First-principles data

compound, symmetry, system, functional, density of electronic states g(E) within roughly 0.2 eV on either side of the Fermi level [states/eV per atom], strain energy [meV/atom], shearing stress [GPa]
Ta3Nb, Cmcm, +2.25% shear deformation between [001] and [100], DFT-PBEsol, 1.329, 1.784, 1.447